Within r2SCAN meta-GGA, orthorhombic lanthanum ruthenium nitride (La2RuN3) (Immm, orthorhombic) is found to have a K_0 of 159 GPa.

tetragonal zinc platinocyanide (P42/mcm, tetragonal) was studied in r2SCAN+rVV10, where its average volume per atom equals 18.9 Å^3/atom.

Within r2SCAN meta-GGA, a (001) slab of tetragonal hafnium titanium carbide (Hf4TiC5) (I4/m, tetragonal) is found to have an electron work function of 4.21 eV.

Within HSE06 hybrid DFT, monoclinic indium niobium vanadium oxide (InNb16V15O80) (Cm, monoclinic) is found to have a calculated band gap E_g of 0.00 eV.

MgC2 (P42/mnm) was studied in r2SCAN+rVV10, where its enthalpy of formation equals 0.31 eV/atom. Experiment gives MgC2 (P42/mnm) a formation enthalpy of 87.864 kJ/mol (298 K).

Within r2SCAN meta-GGA, tetragonal yttrium thorium nitride (YThN2) (P4/mmm, tetragonal) is found to have a mass density of 8.99 g cm⁻³, a ΔE vs. competing phases of 28 meV/atom, an atomization energy per atom of 6.73 eV/atom and a density of states at the Fermi level of 0.26 per eV per atom.

Within r2SCAN meta-GGA, a (210) slab of rutile-type tungsten(IV) oxide is found to have an E_surf of 1.72 J m⁻².

orthorhombic silver zinc gallium selenide (AgZnGaSe3) (C222, orthorhombic) was studied in the study of doping limits (r2SCAN+rVV10, against HSE06's band edges), where its upper limit of the Fermi level under n-type doping, measured down from the CBM equals 0.44 eV, its VBM-referenced Fermi energy at the hole-doping limit equals 0.26 eV and its minimum of the electron and hole doping limits equals 0.26 eV.

trigonal cadmium metaarsenate (P-31m, trigonal) was studied in r2SCAN+rVV10, where its net magnetic moment μ equals 0.00 Bohr magnetons per atom.

A (110) slab of L12 YPt3 was studied in r2SCAN meta-GGA, where its electron work function equals 4.26 eV.

Within HSE06 hybrid DFT, orthorhombic MgB2C2 (Cmce, orthorhombic) is found to have a calculated band gap E_g of 1.89 eV.

triclinic Li3Bi5(PO4)6 (P1, triclinic) was studied in HSE06 hybrid DFT, where its calculated minimum direct band gap equals 5.68 eV, its calculated E_g (with SOC) equals 4.85 eV, its mass density equals 5.22 g cm⁻³ and its ΔE vs. competing phases equals 35 meV/atom.

Within r2SCAN meta-GGA, tetragonal zirconium nitride (Zr2N) (I41/amd, tetragonal) is found to have a net magnetic moment μ of 0.00 Bohr magnetons per atom.

hexagonal strontium lanthanum nickel boride (SrLaNi8B2) (P6/mmm, hexagonal) was studied in r2SCAN meta-GGA, where its modulus of elasticity in shear equals 72 GPa and its E equals 186 GPa.

rhombohedral mercury thallium telluride (Hg2Tl2Te) (R-3m, rhombohedral) was studied in HSE06 hybrid DFT, where its calculated band gap E_g equals 0.00 eV.

Within HSEsol, monoclinic In15RhTe8S16 (Cm, monoclinic) is found to have a maximum magnetic moment on an individual atom of 0.88 μ_B and a magnetic polarization J of 0.02 T.